First-principles data

Cs3Ra2SbBr4 (R-3m) by r2SCAN+rVV10 -> volume per atom 46.4 Å³/atom